C$_{10}$H$_9$F$_2$N$_3$O (space group P-1) was studied in r²SCAN, where its electronic band gap at the r2SCAN level without SOC equals 3.81 eV. Within r²SCAN, IrSbS$_4$ (space group C2/m) is found to have an electronic band gap at the r2SCAN level without SOC of 1.21 eV.